When a tantalum adatom on gold (111) is calculated with transition-state theory on r²SCAN+rVV10 (remark: this method missed its lab check on barriers; the adatom is metastable, as it's lower once it enters or rearranges the surface; the prefactor is assumed, and may be tenfold off; only a scale, as the barrier is under 3 kT), the rate per path of exchange with a surface atom (250 °C) is 9.7e+11 s⁻¹ and the rate per path of exchange with a surface atom (400 °C) is 2.1e+12 s⁻¹.